## AgFeOF₂ (space group Imma, #74)
r2SCAN results
magnetic moment: 0.00 μB per atom

## CaZr₂N₂ (space group R-3m, #166)
r2SCAN results
magnetic moment: 0.17 μB per atom